DFT results

## 2H-MoS2 in P63/mmc, Pd at an interstitial site
DD-RSH-CAM results
shortest Pd–S bond length, q = 0: 2.21 Å